Simulation summary

Si0.5Ge0.5(100)-(2×1), with one H on each dimer atom, reaction Si-H* + ZnEt2 → Si-ZnEt* + C2H6 (ligand exchange on a hydrogen-ended surface), 1.22 nm² cell by r2SCAN+rVV10 (remark: one random arrangement of the alloy) -> zero-point correction to the activation barrier (from the adsorbed state) -0.05 eV, zero-point correction to the transition-state energy (relative to the separated reactants) -0.03 eV, zero-point correction to the adsorption energy before reaction 0.01 eV, zero-point correction to the reaction energy (from the separated reactants to the separated products) 0.08 eV
a-SiO₂ with 4.1 OH/nm², etch step (*O)3Si(OH) + HF(g) → (*O)3SiF + H2O(g) (HF replacing OH), initial Si site coordination: 4 O at 1.59/1.61/1.64/1.65 Å, A_cell = 1.45 nm² by r2SCAN+rVV10 (remark: one patch of a glass that a learned potential made; one site of one small amorphous model; the surface is metastable, as it has a lower form) -> zero-point correction to the activation barrier (from the adsorbed state) -0.07 eV, zero-point correction to the transition-state energy (relative to the separated reactants) 0.01 eV, zero-point correction to the adsorption energy before reaction 0.08 eV, zero-point correction to the reaction energy (from the separated reactants to the separated products) 0.00 eV
otherwise clean Si(001)-2×1 with an in-plane strain of +1.5%, reaction H* + H* → H2(g) (recombinative desorption) at the two atoms of one dimer (Si-H and Si-H), 2.44 nm² surface cell by r2SCAN+rVV10 -> zero-point correction to the activation barrier -0.11 eV, zero-point correction to the reaction energy (to the separated products) -0.16 eV